Computed values

At the DD-r2SCANH with spin-orbit coupling level, monoclinic SrLa2TaS6Cl in P21 shows a calculated bandgap of 3.00 eV. At the r2SCAN level, SmFe2Si2 in I4/mmm shows a modulus of rigidity (G) of 71 GPa and a tensile modulus of 180 GPa.